Simulation summary

| Formula | Space group | Method | Result |
|---|---|---|---|
| Sc₈Ni₂Au | C2/m | r2SCAN | enthalpy of formation -0.28 eV per atom |
| Ca₂PbI₆ | R3̄m | r²SCAN shifted to the HSE06 gap with spin–orbit coupling | ordinary refractive index at 589 nm 2.38; RI at 589 nm (along c) 2.29 |